{"compound": "Co3NiSi8", "space_group": "C2/m", "system": "+1.6% isotropic strain within the (100) plane", "method": "PET-OMat-S (machine-learned potential)", "V/N [Å3/atom]": 13.1}